Calculated properties

## Se3 Sr1 Zr1 [P6₃/mmc]
PET-OMAD-S (machine-learned potential) results
cell volume per atom: 26.3 Å^3/atom

## Al3 B2 N6 Sc1 [P3m1], 8 GPa
DFT-PBE results
cell volume per atom: 9.4 Å^3/atom

## C1 Hf2 N2 V1 [P3m1]
PET-OMAD-S (machine-learned potential) results
formation energy: -1.42 eV atom⁻¹

## O3 Si1 Zn1 [C2/m], -2.25% strain applied along the [010] axis
PET-OMat-S (machine-learned potential) results
total energy per atom referenced to zero strain: 4.849 meV atom⁻¹
axial stress under uniaxial loading (tensile positive): -7.096 GPa